Calculated properties

| Formula | Symmetry | Case | Method | Remark | Result |
|---|---|---|---|---|---|
| orthorhombic Hf0.5Zr0.5O2(100) on amorphous SiO2 | - | Si atom (bonded to 4 O at 1.56 to 1.87 Å; 1.6 Å from the defect's centre; 4.6 Å into the amorphous SiO2 from the interface) at an O vacancy (charge +2; 5.7 Å into the amorphous SiO2 from the interface) in a stack | HSE06 ΔSCF | atoms' shifts narrowly missed their lab check; one small model of the interface; the alloy is an ordered stand-in; includes a wider rearrangement of the stack; the frozen core made Si's shifts 12% too large in test molecules | Si 2p XPS peak shift toward higher binding energy from the average position inside the amorphous SiO2 before the defect is introduced 1.74 eV |
| a-InGaO (In:Ga = 2:1) | - | Ga atom (with a share of the trapped electrons; neighbours O at 1.89, 1.91, 2.08 and 2.08 Å; nearest metal In at 2.66 Å; 1.85 Å from the defect) at an O vacancy (charge 0; the missing O was bonded to 1 In and 2 Ga; nearest metals In at 1.8 Å, Ga at 1.8 Å, Ga at 2.7 Å, Ga at 3.0 Å and In at 3.6 Å) | HSE06 on r²SCAN geometries | such values missed their lab check; a learned potential made the glass; the structure isn't a minimum in HSE06; it may ionize in a larger cell | C_Q(⁷¹Ga) 31.0 MHz; η_Q 0.44 |
| gaseous FeOF | - | name: fluorooxoiron | G0W0@ωB97X-D3(BJ)//ωB97X-D3(BJ) | not checked against measurements; a ground state's spin is unsure | binding energy of occupied level 1 counted down from the HOMO, degenerate levels counted once 11.6 eV; binding energy of occupied level 2 counted down from the HOMO, degenerate levels counted once 11.7 eV; binding energy of occupied level 3 counted down from the HOMO, degenerate levels counted once 12.3 eV; binding energy of occupied level 4 counted down from the HOMO, degenerate levels counted once 13.8 eV; binding energy of occupied level 5 counted down from the HOMO, degenerate levels counted once 14.1 eV; binding energy of occupied level 6 counted down from the HOMO, degenerate levels counted once 15.3 eV |
| a-GaZnO (Ga:Zn = 2:1) | - | O atom (bonded to 1 Ga and 2 Zn; 2.54 Å from the defect) at an O vacancy holding one H (charge -1; as H on metal; the missing O was bonded to 3 Ga; nearest metals Ga at 1.6 Å, Ga at 1.7 Å, Ga at 2.2 Å, Zn at 3.3 Å and Ga at 3.5 Å) | DFT (r2SCAN) | not checked against measurements; a learned potential made the glass; metals trap two of the electrons; without the cell's charged background, about 0.2 eV higher per unit of positive charge; with the core hole its sign may differ | O 1s binding energy shift without final-state effects, relative to the O average in the defect-free film -0.44 eV; O 1s binding energy shift without final-state effects, relative to the same atom in the absence of the defect -0.01 eV |
| elementary step SiH2I2(ads) → SiHI2(ads) + H(ads) on PF3-precovered (2.9 nm⁻²) δ-Ni2Si(100) with Ni termination, indexed in the b < a < c setting | - | slab cell with a surface area of 1.05 nm² | r²SCAN+rVV10//rev-vdW-DF2 | the same calculation in rev-vdW-DF2 missed its lab check on clean surfaces' barriers; the layer rearranges into a higher form than its reference, and a lower one may exist | E_a,rev (from separately adsorbed products) 0.33 eV; E_TS relative to the gas-phase reactant -2.40 eV; transition-state energy relative to that on the clean surface, both referenced to the gas phase 0.36 eV |
| interstitially incorporated Bi in amorphous TiN | - | largest interstitial voids as initial sites, relaxed, arithmetic mean over sites | DFT (r2SCAN) | not checked against measurements; a learned potential made the glass | E_sol (ref. bulk Bi) 2.24 eV |
| reaction Hf(CH3)(NH2)Cp2* → Hf(CH3)Cp2* + NH2* on Hf/N-terminated HfN(100) | - | - | harmonic transition-state theory on RPBE//rev-vdW-DF2 | - | log10 of the forward rate constant in s⁻¹ at 200 °C 4.7; log10 of the forward rate constant in s⁻¹ at 300 °C 6.2; log10 of the forward rate constant in s⁻¹ at 400 °C 7.3; log10 of the site-normalized backward rate constant in s⁻¹ at unit coverages, 300 °C 10.4 |
| Mg_6 cluster on uncovered β-Si3N4(0001) | - | without surface reaction | rev-vdW-DF2 | the same calculation in r2SCAN+rVV10 missed its lab check; an atom lies within the surface; the surface is metastable, as it has a lower form; the flat form isn't level | heaped or upright minus flat-lying energy difference 0.86 eV |
| wurtzite gallium nitride | - | (F_{i} + P_{N}) complex, charge +3, C1 symmetry, atom: the defect's F, with 3 Ga as neighbours | DFT (r2SCAN) | the structure may be metastable in r2SCAN | largest wavenumber from the one-atom partial Hessian (rest of the lattice frozen) 442 cm^-1; Einstein wavenumber along the intermediate principal axis (all other atoms fixed) 247 cm^-1; single-atom vibrational frequency in the softest direction with all other atoms frozen 220 cm^-1 |
| gaseous BCl3(NH3) | - | name: amminetrichloroboron | binary-encounter-Bethe (BEB) theory on G0W0 levels//ωB97X-D3(BJ) | not checked against measurements | electron collisional ionisation rate coefficient in a Maxwellian plasma with kT_e = 2 eV 3.5e-16 m³/s; electron collisional ionisation rate coefficient in a Maxwellian plasma with kT_e = 3 eV 3.2e-15 m³/s; electron collisional ionisation rate coefficient in a Maxwellian plasma with kT_e = 5 eV 2.2e-14 m³/s; electron collisional ionisation rate coefficient in a Maxwellian plasma with kT_e = 10 eV 1.1e-13 m³/s |
| Al(CH3)3 on Al/Ir-terminated IrAl(110) with 9.8 preadsorbed F atoms/nm² | - | slab cell with a surface area of 1.02 nm² | rev-vdW-DF2 | the surface itself rearranges; the layer rearranges into a higher form than its reference, and a lower one may exist; an adsorbed state may be short-lived; it may split as it lands; the layer has a lower arrangement that the search missed; the search may have missed a lower arrangement of the layer; may include a further rebuilding of the surface | q_Bader(ads) 1.15 e; adsorption-induced work function shift Δφ -0.62 eV; highest-frequency harmonic mode of the adsorbate 3013 cm^-1 |
| WN | Pm-3m | Hf on W's site | optB86b-vdW on r²SCAN geometries | not checked against measurements | defect formation energy of dissolved Hf, chemical potentials fixed by bulk Hf and bulk W -0.99 eV |